Calculated properties

crystal & symmetry & method & theoretical lowest direct bandgap [eV] & orientationally averaged effective hole mass (harmonic average) [m₀] & G_Hill [GPa] & E_Hill [GPa] & polycrystalline Poisson's ratio ν (Hill average) & polycrystalline P-wave velocity [km/s] \\
\hline
triclinic ordered LiSnBr₀.₅Cl₂.₅ & P1 & HSEsol & 4.310 & 2.429 & 6.68 & 17.32 & 0.295 & 2.615 \\